Calculated properties

monoclinic K₂H₂Te (space group C2/c) by LDA -> softest optical mode frequency at q = 0 (negative if unstable) -84.09 cm-1
tetragonal Ta₂Si (space group I4/mcm), (001)-plane biaxial strain: +1.5% by r²SCAN -> softest optical mode frequency at q = 0 (negative if unstable) 113.5 cm-1
C6H4ClNO2 (space group P1), at 3 GPa by r2SCAN+D3(BJ) -> softest optical mode frequency at q = 0 (negative if unstable) 90.06 cm-1
tetragonal AlHf₂Ti (space group P4/mmm), at the lattice parameters of HgHf₂Ti by MACE-MPA-0 (machine-learned potential) -> softest optical mode frequency at q = 0 (negative if unstable) 75.12 cm-1